First-principles data

Crystal & System & Method & Remark & Activation energy Ea for diffusion of the defect with charge +1 between 100 and 400 °C [eV] & log10 of the diffusion pre-exponential factor D0 in cm²/s, charge state +1, 100 to 400 °C \\
\hline
H_i in a-InGaZnO4 & 168-atom sample no. 3 & HISS + transition-state theory with r2SCAN prefactors & a learned potential made the glass; the activation energy is too high, to judge by measurements; the highest saddle's energy is only estimated & 1.82 & -1.2 \\